* hydroxylated α-cristobalite SiO₂(101) (single silanols, 4.9 OH/nm²), reaction O-H* + [Cu(iPr-amd)]2 → O-Cu2(iPr-amd)* + HiPr-amd (first ligand exchange; iPr-amd = N,N'-diisopropylacetamidinato), computational cell spanning 1.63 nm^2: HSE06-D3(BJ)//r2SCAN+rVV10 (remark: r2SCAN+rVV10 missed its lab check on barriers) activation energy from the adsorbed state 0.55 eV, transition-state energy relative to the separated reactants -1.24 eV, reverse activation energy relative to the adsorbed products 0.05 eV, overall ΔE‡ including the desorption step (greatest rise from any state to any that follows it) 1.70 eV